{"compound": "Mg5In6Ga", "space_group": "Immm", "method": "r2SCAN", "lightness in the CIE L*a*b* color space": 94, "CIE 1976 a* coordinate": 0.00, "yellowness (b*)": -1, "colour coordinate C* (CIELAB)": 1}
{"compound": "Zn₁₅AgPd₄", "space_group": "P4/mmm", "method": "r2SCAN", "lightness in the CIE L*a*b* color space": 86, "CIE 1976 a* coordinate": -1, "yellowness (b*)": 6, "colour coordinate C* (CIELAB)": 6}
{"compound": "PtIrCrV", "space_group": "Pmmm", "method": "r2SCAN", "lightness in the CIE L*a*b* color space": 82, "CIE 1976 a* coordinate": 0.00, "yellowness (b*)": -3, "colour coordinate C* (CIELAB)": 3}
{"compound": "Al₂GaZn₅", "space_group": "Pbam", "method": "r2SCAN", "lightness in the CIE L*a*b* color space": 91, "CIE 1976 a* coordinate": 2, "yellowness (b*)": -5, "colour coordinate C* (CIELAB)": 5}